DFT results

With ωB97X-D3(BJ), we obtain for gaseous SnH3(vinyl)⁻ (doublet, anion of: trihydrido(vinyl)tin) (remark: the ion is at best metastable) a widest H–Sn–H angle of 103 °.

With r2SCAN+rVV10, we obtain for the band of the antisymmetric C-H stretch of CH3 bonded to Si (6 modes per cell) at the reacting site after the step N-H* + SiMe3(NMe2) → N-SiMe3* + HNMe2 on α-cristobalite SiO2(101) with 4.9 NH2 per nm² (1.6 nm² cell) (remark: not checked against measurements; one of several forms of this termination; the product may have lower forms) a per-cell infrared absorption intensity for light polarized normal to the surface of 23 km/mol.

Calculations on the gas-phase dissociative ionization e⁻ + Si2Me6 → SiMe3⁺ + SiMe3 + 2 e⁻ with PBE0-D3(BJ)//ωB97X-D3(BJ) (remark: not checked against measurements) yield a 0 K thermochemical limit for the reaction of 9.52 eV.

With rev-vdW-DF2, we obtain for the band of the Hf-Cl stretch of Cl bonded to Hf (mixed with the skeletal bend at Hf bonded to seven O; 2 modes per cell) at the reacting site after the step O-HfCl3* + H2O → O-HfCl2(OH)* + HCl (earlier: HfCl4 binds at O-H and loses Cl as HCl) on hydroxylated monoclinic HfO2(-111), with 2.3 terminal OH and 2.3 bridging OH per nm² (1.3 nm² cell) (remark: not checked against measurements; the product may have lower forms; less sure, as it couples to atoms that were held) a per-cell infrared absorption intensity for light polarized normal to the surface of 33 km/mol.

With scalar-relativistic CCSD(T), we obtain for an isolated pair of neutral Kr and Sn atoms (lowest electronic state found, relative to the separate atoms) (remark: not checked against measurements) an interaction potential at an internuclear distance of 0.9 Å of 344.6 eV, an interaction potential at an internuclear distance of 1 Å of 219.9 eV, an interaction potential at an internuclear distance of 1.1 Å of 145.4 eV, an interaction potential at an internuclear distance of 1.2 Å of 98.82 eV, an interaction potential at an internuclear distance of 1.3 Å of 68.30 eV and an interaction potential at an internuclear distance of 1.4 Å of 47.58 eV.

With ωB97M-V//ωB97X-D3(BJ), we obtain for the gas-phase oxidative addition IrCp(CO) + SiH4 → IrH(SiH3)Cp(CO) (remark: this method missed its lab check on transition metals' reaction enthalpies; strong spin-orbit coupling is left out) an enthalpy of reaction at 298 K of -292.0 kJ/mol, a reaction Gibbs energy Δ_rG at 100 °C and 1 bar of -233.2 kJ/mol, a reaction Gibbs energy Δ_rG at 200 °C and 1 bar of -217.2 kJ/mol, a reaction Gibbs energy Δ_rG at 300 °C and 1 bar of -201.3 kJ/mol and a reaction Gibbs energy Δ_rG at 400 °C and 1 bar of -185.6 kJ/mol.

Calculations on a top Pd atom (originally bonded to 4 Cl) carrying 1 acac (the surface has 1 Cl fewer) on α-PdCl2(110) (in-plane supercell area: 1.55 nm2) with r2SCAN+rVV10 (remark: a state may be metastable) yield a Bader charge of the Pd atom of 0.85 e, a sum of the Bader charges of the ligands of -0.37 e, a Δz of the Pd atom (positive outward) of 1.16 Å, a shortest palladium–surface bond length of 2.31 Å and a number of remaining Pd–surface bonds of 2.

Calculations on crystalline InGaZnO4 (R3m) at a substitutional Nb doping level of 3.1×10²¹/cm³ (Zn-site fraction 25%) (crystalline, Ga and Zn in distinct layers, ordered neutral dopants, lattice constants fixed at pristine r2SCAN values, SOC neglected) with HSE06 on r2SCAN geometries (remark: this method missed its lab check) yield a cc component of the optical mass tensor for undoped host bands rigidly filled to the same electron density of 1.05 m_e and an optical mass tensor component normal to c for undoped host bands rigidly filled to the same electron density of 0.532 m_e.

Calculations on α-PbO2-type TiO2 with 1 Be for Ti and 1 O vacancy in 12 formula units (lowest arrangement found, stress-free) with DFT-PBEsol (remark: the same calculation in r2SCAN+rVV10 missed its lab check; these methods wrongly put other TiO2 phases below rutile; the α-PbO2-type cell's phonons weren't tested) yield a relative energy (rutile = 0) of -3.5 meV per formula unit.

Calculations on NH3 on the clean bixbyite Y2O3(111) surface (adsorbed without dissociation, 0.52/nm²) with ωB97M-V//r2SCAN+rVV10 yield a binding energy to the surface (negative if bound) of -1.00 eV.

With r2SCAN with a full core hole, we obtain for an O atom (neighbours Ga at 1.87 Å (which has 4 O), In at 2.14 Å (6 O), In at 2.25 Å (6 O), In at 2.33 Å (6 O)) in a-InGaZnO4 (cooling rate 270 K/ps) (undefected host, quenched structure no. 3, broadening width 1 eV, energies corrected to reproduce the experimental peak in ZnO) (remark: not checked against measurements; a learned potential made the glass) a peak absorption cross section at the oxygen K edge (1st peak out of 3) of 1.24 Mb, an oxygen K-edge photoabsorption cross section at peak 2 of 3 of 1.15 Mb and an O K-edge XANES peak cross-section (peak 3 of 3) of 0.31 Mb.

Calculations on an H atom (neighbours In at 1.75 Å (which has 4 O); nearest O at 2.89 and 2.96 Å) at an O vacancy holding one H (charge +1; as H on metal; the missing O was bonded to 2 In and 2 Zn; nearest metals In at 2.1 Å, In at 2.3 Å, Zn at 2.5 Å, Zn at 3.1 Å and In at 3.7 Å) in non-crystalline In–Ga–Zn oxide with [In]:[Ga]:[Zn] = 2:1:2 with DFT-r2SCAN (remark: such values missed their lab check, which had only other elements; a learned potential made the glass) yield a nuclear quadrupole coupling constant C_Q of ²H of 0.057 MHz and a quadrupolar asymmetry parameter η_Q of 0.06.

With DFT-r2SCAN, we obtain for interstitial H next to interstitial O in monoclinic ZrO2 (space group P21/c) (in its lowest form at each charge) (remark: not checked against measurements) a (+1/−1) thermodynamic transition level above the valence band edge of 1.28 eV, a pressure coefficient of ε(+1/-1) − E_V of 11 meV/GPa and a pressure coefficient of the (+1/-1) transition level relative to the conduction band, as depth below the CBM of -10 meV/GPa.

With DFT-r2SCAN, we obtain for S at the Ir/α-Al2O3 coincidence phase boundary, (111) plane of Ir against the Al-terminated (0001) plane of α-Al2O3 (most stable interstitial configuration, interfacial area of 0.77 nm² per solute, 3:1 surface-cell matching, rotated 30°, strains of -1.1% and -1.1% applied to Al2O3) (remark: not checked against measurements; an idealized interface, with no sites tried inside the Al2O3; the cell's two interfaces act on each other across the thin layer) a solute segregation energy, referenced to a substitutional site in bulk Ir (negative values favour segregation) of -0.12 eV.

Calculations on a Zn atom (bonded to 4 O; 3.52 Å from the defect) at an O vacancy holding two H (charge 0; as two H on metals; the missing O was bonded to 3 In and 1 Zn; nearest metals Zn at 2.1 Å, In at 2.2 Å, In at 2.3 Å, In at 2.5 Å and Zn at 3.1 Å) in amorphous In-Ga-Zn oxide (In:Ga:Zn = 4:2:3) with LAK on r2SCAN geometries (remark: such values missed their lab check; a learned potential made the glass) yield a C_Q(⁶⁷Zn) of -21.0 MHz.

Calculations on Mn on Si's site in diamond cubic Si (space group Fd-3m) (charge 0, spin 3/2, about C3v symmetry, nucleus: Si with 4 Si at 2.36 to 2.37 Å, 5.94 Å from the atom with the most spin, mean of 6 alike) with DD-PBE0 on HSE06 geometries (remark: may be spin-contaminated; the isotropic part lacks core polarization) yield a ²⁹Si Fermi contact term of 2.03 MHz and an A_dip(²⁹Si) (A∥ = A_iso + 2A_dip) of 0.81 MHz.

Calculations on a nickel disilicide(210) slab (space group Fm-3m) (outer planes as cut: Ni/Si2/Ni/Si2 at depths of 0.0/0.6/1.2/1.8 Å) with optB88-vdW//rev-vdW-DF2 (remark: not checked against measurements) yield a work function φ of 4.7 eV. In experiments on NiSi2 (Fm-3m), the work function is 5.03 eV.

Calculations on the reaction Ge-O + H2O → Ge-OH + H-O of one molecule with one Ge-O bond in a-GeO2 (one bond selected for low TS and product energies, r = 1.77 Å, CN(attacked Ge) = 4 O, CN(leaving O) = 2 Ge, angle at the leaving atom 114°) with r2SCAN+rVV10 (remark: a learned potential made the glass) yield a zero-point vibrational energy correction for the pre-reactive complex with respect to the separated molecule and glass of 0.13 eV, a change in zero-point energy from the isolated gas molecule and empty glass to the transition state of 0.01 eV and a ΔE_ZPE for the reaction (starting from the free gas and the empty glass) of 0.11 eV.

Calculations on the CH3N(CH2)CH2CH2N(CH3)CH3 adsorbate on the Al/Co-terminated CoAl(110) facet with rev-vdW-DF2 (remark: this method missed its lab check) yield a formation energy referenced to gas-phase CH4, NH3 and H2 of 4.70 eV.

Calculations on Hf-doped β-Ga2O3 (C2/m, 8.33% of Ga sites substituted, 3.2×10²¹ cm⁻³) (periodic array of neutral dopants, site beside 6 O, at the undoped r2SCAN lattice, site symmetry m) with DFT-r2SCAN (remark: not checked against measurements) yield an avg. NN bond length at the Hf atom of 2.063 Å, a minimum nearest-neighbour distance of Hf of 1.995 Å, a maximum nearest-neighbor (NN) distance d_max of Hf of 2.142 Å, a Hf off-centering distance of 0.12 Å and a mean undoped-host bond length at the substitution site of 1.998 Å.

Calculations on the bimolecular gas-phase exchange NbF5 + Si2H6 → NbHF4 + SiH3SiH2F with PBE0-D3(BJ)//ωB97X-D3(BJ) (remark: not checked against measurements) yield an enthalpy of reaction at 298 K of 47.6 kJ/mol.

Calculations on an adlayer of EtCp on Si-terminated CoSi2(111) (1.49 nm² cell) with rev-vdW-DF2 (remark: lies above a mixture of thinner and denser layers in rev-vdW-DF2) yield a work function at a coverage of 3.4 per nm² of 3.71 eV and a mean atoms-in-molecules (Bader) net charge per adsorbate at 3.4 per square nanometre of -0.96 e.

With ωB97X-D3(BJ), we obtain for gaseous AsO⁺ (singlet, cation of: arsenic monoxide) an As–O separation of 1.553 Å.

With RPBE//rev-vdW-DF2, we obtain for CCHCHC(C)CCHO(a) → CCHCHC(C)C(a) + HCO(a) on the ruthenium (0001) surface (remark: not checked against measurements) an energy change of the surface reaction, each species adsorbed on its own of 0.22 eV.